an O vacancy with added H and F near the interface of amorphous Al2O3 on amorphous InGaZnO4, 0.4 Å into the amorphous Al2O3 from interface 2
functional: HSE
remark: one site in one model; one charge is only metastable; includes a wider rearrangement of the stack; this method missed its lab check
E(+2/+1) − EV, with EV of amorphous InGaZnO4: 3.48 eV
E(+2/0) − EV, with EV of amorphous InGaZnO4: 2.93 eV

V_O + NH complex near the a-SiO2/a-InGaZnO4 interface, 1.2 Å into the amorphous InGaZnO4 from interface 2
functional: TASK
remark: one site in one model; one charge is only metastable; the glass itself may hold the carrier; the passivant doesn't stay bonded at the defect; the same calculation in HSE06 missed its lab check
E(+2/0) − EV, with EV of amorphous InGaZnO4: -0.08 eV